Simulation summary

We ran PBEsol molecular dynamics on the Ga primary knock-on atom (PKA) in Ga1 Sb1 (F-43m, No. 216) (bonded to 4 Sb, 144-atom cell at 0 K, kicked along [0.27 -0.77 1], 48° from pointing at a bonded neighbour, on a line that passes 1.1 Å from the Ga atom 4.2 Å ahead) (remark: not checked against measurements) and found that its threshold displacement energy for any permanent damage is 6.61 eV.

When a recoiling Se atom in WSe2 (2H polytype, bonded to 3 W, 150-atom cell at 0 K, at r2SCAN+rVV10's lattice, kicked about 3° off the line of one of its bonds, towards that neighbour, 3° from pointing at a bonded neighbour, 46° from the c axis, on a line that passes 0.1 Å from the W atom 2.5 Å ahead) is calculated with r2SCAN molecular dynamics (remark: not checked against measurements), the threshold displacement energy for any permanent damage is 34.2 eV and the displacement threshold energy E_d for creating a Frenkel pair of any atom is 34.2 eV.

We ran r2SCAN molecular dynamics on the S primary knock-on atom (PKA) in S2 W1 (2H polytype, bonded to 3 W, 150-atom cell at 0 K, at r2SCAN+rVV10's lattice, kicked along [-1 0.04 0.96 0.42], 4° from pointing at a bonded neighbour, on a line that passes 0.2 Å from the W atom 2.4 Å ahead) (remark: not checked against measurements) and found that its threshold displacement energy for any permanent damage is 16.4 eV and its displacement threshold energy E_d for creating a Frenkel pair of any atom is 16.4 eV.

When a recoiling Si atom in Si2N2O (sinoite structure, axes c < b < a, bonded to 3 N and 1 O, 200-atom cell at 0 K, kicked along [-1 0.3 -0.33], 23° from pointing at a bonded neighbour, on a line that passes 0.6 Å from the O atom 1.5 Å ahead) is calculated with r2SCAN molecular dynamics (remark: this method missed its lab check in oxides), the threshold displacement energy for any permanent damage is 31.1 eV and the displacement threshold energy E_d for creating a Frenkel pair of any atom is 31.1 eV.